DFT results

We ran ωB97M-V//ωB97X-D3(BJ) on the reaction CdI(g) + e⁻ → Cd⁺(g) + I⁻(g) + e⁻ (remark: not checked against measurements) and found that its thermochemical onset at 0 K is 6.86 eV.
When Mg2Ni3P (space group R-3m) is calculated with r²SCAN (remark: not checked against measurements), the PDOS_Mg-s(EF)/ΣPDOS(EF) is 7 %, the Mg p contribution to the projected density of states at the Fermi level is 6 %, the PDOS_Ni-s(EF)/ΣPDOS(EF) is 10 %, the Ni p contribution to the projected density of states at the Fermi level is 11 %, the Ni-d fraction of the projected DOS at the Fermi energy is 52 % and the PDOS_P-s(EF)/ΣPDOS(EF) is 3 %.
We ran rev-vdW-DF2 on c-CH2CH2CH2CH2CH adsorbed on HfSi(210) with Si termination (cell axes b < c < a) and found that its net Bader charge of the adsorbate is -0.67 e, its work function shift on adsorption at 1 adsorbate per 1.07 nm² is -0.81 eV and its highest harmonic vibrational frequency of the adsorbate is 3011 cm-1.
When OH-terminated β-Ga2O3(010) (5.8 terminal and 5.8 bridging groups per nm²) with 4.4 HF adsorbed per nm² (A = 1.37 nm² per surface cell) is calculated with RPBE//r2SCAN+rVV10, the vacuum level offset between the modified and unmodified surfaces (modified minus unmodified), referenced to the bulk-like region of the slab is 0.09 eV.
We ran r2SCAN+rVV10 on an S atom (bonded to 2 C, and to Ru of the surface) of intact adsorbed thiophene on (2×2)-O/Ru(0001) (0.25 ML, hcp hollow) (θ = 0.99 nm⁻²) (remark: partly dissociated, with a bond stretched by over 18%; a bond of the surface opens) and found that its S-C bond length (min) is 1.80 Å, its longest S-C bond distance is 2.04 Å, its sulfur–ruthenium bond distance to the surface is 2.34 Å and its height relative to the topmost heavy atom of the surface before adsorption is 1.1 Å.
We ran binary-encounter-Bethe (BEB) theory on Hartree-Fock orbitals with an ωB97M-V threshold on gaseous Hacnac (name: 4-methylamino-3-penten-2-one) (remark: not checked against measurements) and found that its total electron ionization cross section at 50 eV is 16.1 Å², its total electron ionization cross section at 70 eV is 17.5 Å², its total electron ionization cross section at 100 eV is 17.3 Å², its total electron ionization cross section at 200 eV is 14.0 Å², its total electron ionization cross section at 500 eV is 8.35 Å² and its total electron ionization cross section at 1000 eV is 5.09 Å².
When an O atom (bonded to 1 In, 1 Ga and 1 Zn; to 2 In and 1 Ga without the defect; 2.09 Å from the defect) at an O vacancy holding two H (charge +2; as one H on metal and a hydroxyl; the missing O was bonded to 2 In and 1 Zn; nearest metals In at 2.1 Å, Zn at 2.1 Å, In at 2.2 Å, Ga at 2.9 Å and Zn at 3.4 Å) in InGaZnO4 (amorphous, quench rate = 3 K/ps) is calculated with LAK on r2SCAN geometries (remark: such values missed their lab check; a learned potential made the glass), the ¹⁷O C_Q is 3.20 MHz.
We ran r2SCAN + T-matrix and Boltzmann transport on a substitutional As impurity at the Zn site (As_{Zn}) in zinc monoxide (q = +3, n_def = 1 × 10²⁰ cm⁻³, no scattering by free carriers) (remark: this method missed its lab check on dopants that give free carriers; the defect's scattering is probably a little low) and found that its mean defect scattering rate of 1.5 THz phonons is 4.7 ns⁻¹, its mean defect scattering rate of 2 THz phonons is 27 ns⁻¹, its mean defect scattering rate of 3 THz phonons is 120 ns⁻¹ and its mean defect scattering rate of 4 THz phonons is 100 ns⁻¹.
When Ni_Al-V_Al pair in nickel monoaluminide (space group Pm-3m) is calculated with r²SCAN (remark: this method missed its lab check on diffusion in compounds; its lowest form is Ni vacancy plus 2 × Ni on Al's site), the effective E_f of the defect in stoichiometric material at 300 °C is 1.87 eV.
When a Hf atom (bonded to 4 N, and to 2 O of the surface) of intact adsorbed Hf(NEtMe)4 on clean (-111)-oriented monoclinic HfO2 surface (θ = 0.76 nm⁻²) is calculated with HSE06 ΔSCF on r2SCAN+rVV10 geometries (remark: its lab check passed, but had no case like this; its calibration, in a metal, may not carry over; less sure for a transition metal in a compound), the Hf 4f7/2 binding energy (referenced to the vacuum level of the adsorbate-free surface, calibrated to one measured line) is 20.63 eV.
We ran scalar-relativistic MP2 on an isolated neutral S–Ag atom pair (lowest-energy state found, classical scattering from the repulsive branch, as a function of c.m. collision energy) (remark: not checked against measurements) and found that its transport cross section at 100 eV is 3.73 Å², its transport cross section at 300 eV is 2.35 Å², its transport cross section at 1000 eV is 1.25 Å² and its transport cross section at 3000 eV is 0.605 Å².
When an O atom (of a hydroxyl; neighbours In at 2.24 Å (which has 5 O), In at 2.31 Å (6 O), In at 2.44 Å (5 O); H at 0.972 Å; 0.97 Å from the defect) at interstitial H (charge -1; as a hydroxyl; nearest metals In at 2.6 Å, In at 2.7 Å, In at 2.7 Å, In at 3.2 Å and In at 3.2 Å) in amorphous In2O3 is calculated with HSE06 on r2SCAN geometries (remark: such values missed their lab check; a learned potential made the glass; it may ionize in a larger cell; metals trap two of the electrons, and in HSE06 such forms are almost never as stable as charge +1; includes a lasting rearrangement of the glass), the ¹⁷O C_Q is -6.24 MHz and the quadrupolar asymmetry parameter ηQ is 0.37.
When the band of the umbrella of CH3 bonded to O (mixed with the antisymmetric deformation of CH3 bonded to O; 8 modes per cell) on OCH3-terminated α-cristobalite SiO2(101) (4.9 OCH3/nm²) (A_cell = 1.6 nm²) is calculated with r2SCAN+rVV10 (remark: not checked against measurements), the out-of-plane IR intensity per cell is 0.8 km/mol.
We ran GGA-PBEsol on Ca-doped m-Hf0.5Zr0.5O2 (P21/c), 3.12 cat% Ca, with 1.56% compensating O vacancies (εxx = εyy = -1% referred to the polar phase's (001) plane, this phase's own lowest-energy orientation, one SQS realization, Zr16Hf15CaO63) (remark: not checked against measurements) and found that its mean strain-clamped static permittivity, electronic plus ionic is 18.7, its static permittivity normal to the film at fixed strain, with its long axis along the film's normal and its twofold axis in the film's plane is 15.9, its mean optical dielectric constant is 5.09, its smallest principal component of the clamped static dielectric tensor is 15.6, its ε2^S (static, ε1^S ≤ ε2^S ≤ ε3^S, principal values) is 19.9 and its largest principal static relative permittivity ε^S is 20.6.
When planar-constrained hexagonal h-Al0.83Sc0.17N with 4.17% of the cations replaced by La (fully relaxed, single Al38Sc8La2N48 SQS) is calculated with GGA-PBEsol (remark: not checked against measurements), the lattice parameter a is 3.418 Å and the c-axis lattice parameter is 4.277 Å.
We ran r2SCAN+rVV10 on the reaction CH3* + H* → CH4(g) (recombinative desorption) at neighbouring atoms of two dimers in one row (Si-CH3 and Ge-H) on otherwise H-terminated Si(001)-(2×1) (lateral cell area of 2.36 nm²) (remark: not checked against measurements; a state with two lone dangling bonds may have a lower, spin-polarized form) and found that its energy of reaction to the separated products is 1.79 eV, its surface reaction energy excluding product desorption is 1.68 eV and its E_des (product) is 0.11 eV.
We ran optB88-vdW//rev-vdW-DF2 on the reaction H2* + F* → HF* + H* on Mo(110) precovered with 8.0 O per nm² (lateral cell area: 1.12 nm²) (remark: the same calculation in rev-vdW-DF2 missed its lab check on clean surfaces' barriers; it binds differently on the clean surface; the clean surface's value is doubtful) and found that its ΔEa,app (covered − clean), with gas-phase reference states is 0.63 eV.
We ran HSE06 on r2SCAN geometries on a Ga atom (bonded to 5 O; 3.76 Å from the defect) at interstitial H (charge +1; as a hydroxyl; nearest metals Ga at 2.4 Å, In at 2.6 Å, In at 2.6 Å, In at 2.9 Å and In at 3.2 Å) in a-InGaO (In:Ga = 1:1) (remark: such values missed their lab check; a learned potential made the glass) and found that its quadrupole interaction constant C_Q of the ⁷¹Ga nucleus is 13.7 MHz.
We ran ωB97M-V//ωB97X-D3(BJ) on the gas-phase dissociation ReO2Cl2⁻ → ReOCl2⁻ + O (remark: not checked against measurements) and found that its E_diss at 0 K is 6.49 eV.
When the reaction SiF* + H* → HF* + Si* on Si-terminated tetragonal WSi2(112) is calculated with harmonic transition-state theory on rev-vdW-DF2 (remark: this method missed its lab check on barriers), the lg(k_rev/s⁻¹) at 300 °C, site-normalised, unit coverages is 7.8.
We ran HSE on the tetragonal (P42/nmc) phase of ZrO2 doped with Ni on 9.38% of cation sites, with 4.69% of the O sites vacant for charge compensation (fully relaxed, single Zr29Ni3O61 SQS) (remark: the same calculation in r2SCAN+rVV10 missed its lab check; the tetragonal cell is distorted, and is tetragonal only on average) and found that its mean strain-clamped static permittivity, electronic plus ionic is 35.0, its smallest principal component of the clamped static dielectric tensor is 25.6, its ε2^S (static, ε1^S ≤ ε2^S ≤ ε3^S, principal values) is 32.9 and its largest principal static relative permittivity ε^S is 46.4.
When the reaction ScBr2* + H* → ScBr* + HBr* on Al/Sc-terminated Al3Sc(111) is calculated with harmonic transition-state theory on optB88-vdW//rev-vdW-DF2 (remark: the same calculation in rev-vdW-DF2 missed its lab check on barriers; no saddle was found on the path), the log10(kf/s⁻¹) at 200 °C, per site at unit coverages is -16.7, the log10(kf/s⁻¹) at 300 °C, per site at unit coverages is -11.2, the log10(kf/s⁻¹) at 400 °C, per site at unit coverages is -7.2 and the lg(k_rev/s⁻¹) at 300 °C, site-normalised, unit coverages is 12.4.
When an Zn atom dissolved interstitially in amorphous Al2O3 (net charge +2, Fermi energy at midgap, cell average over ground-state sites) is calculated with DD-PBE0 on r2SCAN geometries (remark: not checked against measurements; a learned potential made the glass), the dissolution energy with respect to a free Zn atom is -1.63 eV.
When Al/Rh-terminated RhAl(110) with adsorbed CH3NC(CH3)NCH2 is calculated with RPBE//rev-vdW-DF2 (remark: the same calculation in rev-vdW-DF2 missed its lab check), the binding energy to the surface (negative if bound) is -1.14 eV and the ΔE_form with CH4, NH3 and H2 gases as the energy reference is 5.64 eV.